MgBe2H6 (Ibam)
functional: r2SCAN + SOC
SOC-induced valence-band spin splitting: 0.00 meV
valence-band spin-splitting coefficient α: 0.00 eV Å
CB spin splitting: 0.00 meV
spin-splitting coefficient αCB: 0.00 eV Å

Ga5Sn (Cmmm)
functional: r²SCAN
ρλ product along the least favorable axis: 7.30 ×10⁻¹⁶ Ω m²

AgBi2FSe3 (P2_1/m, no. 11)
functional: r2SCAN + SOC
SOC-induced valence-band spin splitting: 0.00 meV
valence-band spin-splitting coefficient α: 0.00 eV Å
CB spin splitting: 0.00 meV
spin-splitting coefficient αCB: 0.00 eV Å

PdSbSnSr (Cmcm, no. 63)
functional: r2SCAN+rVV10
average partial charge on strontium by Bader partitioning: 1.41 e
average partial charge on palladium by Bader partitioning: -0.94 e
average partial charge on tin by Bader partitioning: 0.17 e
average partial charge on antimony by Bader partitioning: -0.65 e

Mg4Pt5Zn (P4/mmm)
functional: r²SCAN
5d-projected electron count per Pt site in the occupied bands: 9.4
platinum 5d band centre (filled states only, Fermi level at zero): -3.29 eV
3d-projected electron count per Zn site in the occupied bands: 10
zinc 3d band centre (filled states only, Fermi level at zero): -7.37 eV

AuGeMg2 (P4/mmm, no. 123)
functional: r²SCAN
E_f: -0.31 eV atom⁻¹

LaCu2GeP (P4/nmm)
functional: r²SCAN
abs(CQ) for Ge: 67.9 MHz
highest pure quadrupole resonance frequency of germanium: 11.3 MHz
P-site Vzz: 1.68 ×10²¹ V/m²
asymmetry parameter of the electric field gradient at P: 0.00

Br6HgLi2Pb (R3, no. 146)
functional: HSE
calculated band gap Eg: 2.98 eV

GdKMgSe3 (Cmcm, no. 63)
functional: r2SCAN+rVV10
magnetic moment per atom: 0.00 μ_B/atom

Tl2TmYSe4 (P2/m)
functional: r2SCAN+rVV10
electron band mass: 0.93 m_0

InPt6Sb (P4/mmm, no. 123)
functional: r²SCAN
5d-projected electron count per Pt site in the occupied bands: 9.0
platinum 5d band centre (filled states only, Fermi level at zero): -3.45 eV
5s-projected electron count per In site in the occupied bands: 1.2
indium 5s band centre (filled states only, Fermi level at zero): -6.66 eV
5p-projected electron count per In site in the occupied bands: 2.0
indium 5p band centre (filled states only, Fermi level at zero): -5.06 eV

Ni4Pd2Pt3 (C2/m)
functional: r²SCAN
site-projected magnetic moment of Pd: 0.29 μ_B

CuLaPtSn2 (P4/nmm, no. 129)
functional: r²SCAN
N_5d(EF) of La in states/(eV·La atom): 0.60
N_4f(EF) of La in states/(eV·La atom): 0.11
N_5d(EF) of Pt in states/(eV·Pt atom): 0.21
N_3d(EF) of Cu in states/(eV·Cu atom): 0.090
N_5s(EF) of Sn in states/(eV·Sn atom): 0.049
N_5p(EF) of Sn in states/(eV·Sn atom): 0.33

MgPd2Y2 (P4/mbm, no. 127)
functional: r²SCAN
bulk modulus K: 81 GPa

Cr2Rb3ScSe6 (C2/m, no. 12)
functional: HSE
calculated band gap Eg: 1.81 eV

AmNaO6Ra2 (Fm-3m, no. 225)
functional: r2SCAN shifted to the HSE06 gap + SOC
refractive index in the long-wavelength limit: 2.00
ε_inf: 4.01
index of refraction at 589 nm: 2.05
constringence: 29
direct-transition absorption onset at α = 1 × 10⁴ cm⁻¹: 3.77 eV
calculated absorption onset relative to the band gap: 0.01 eV

Fe4P2Y (P4_2/mnm, no. 136)
functional: r²SCAN
ħω_p: 2.62 eV
Fermi-surface rms average of vF: 2.64 ×10⁵ m/s
resistivity–mean free path product (ρλ): 22.4 ×10⁻¹⁶ Ω m²
ħω_p,min: 2.15 eV
maximum plasma energy ħω_p: 3.37 eV
best-axis ρλ: 15.9 ×10⁻¹⁶ Ω m²

Ca8AuZn2 (Cm)
functional: r²SCAN
Zn-site Vzz: -2.03 ×10²¹ V/m²
asymmetry parameter of the electric field gradient at Zn: 0.36
abs(CQ) for Zn: 5.99 MHz
highest pure quadrupole resonance frequency of zinc: 1.75 MHz

BaInNi5P2 (P4/mmm, no. 123)
functional: r²SCAN
DOS(EF): 0.59 per eV per atom

Cl4F2Ga2Hf (C2/m, no. 12)
functional: r2SCAN+rVV10
electron effective mass along the b axis: 0.99 m_0
effective mass of electrons at an angle of 4° to the crystallographic a axis: 2.2 m_0
me* at 4° from the ab-plane normal: 6.1 m_0

Ba5Co4MnO14 (P2_1, no. 4)
functional: r2SCAN+U
n-type DOS effective mass: 8.4 m_0
effective conduction band density of states (300 K): 6.1e+20 per cm³
spacing of the two lowest conduction bands in the spin channel of the CBM: 0.00 eV
energy distance to the bottom of the conduction band of opposite spin: 1.84 eV
mh*: 13 m_0
DOS effective mass m*_DOS (holes): 6.0 m_0

Au2Ga8Pt3 (Cmmm, no. 65)
functional: r²SCAN
N_5d(EF) of Pt in states/(eV·Pt atom): 0.29
N_5d(EF) of Au in states/(eV·Au atom): 0.071
N_4s(EF) of Ga in states/(eV·Ga atom): 0.075
N_4p(EF) of Ga in states/(eV·Ga atom): 0.25

CH4LaNaO7P2 (P2_1/c, no. 14)
functional: r2SCAN+rVV10
energy spacing of the two uppermost valence bands: 0.00 eV

LiN3Si2 (Cmc2_1, no. 36)
functional: r²SCAN
Pugh's ductility index (B/G): 1.28
compressional wave velocity: 10.7 km s⁻¹
shear wave velocity: 6.63 km s⁻¹
average sound velocity: 7.31 km s⁻¹
Debye temp.: 1021 K
κL,min: 2.9 W m-1 K-1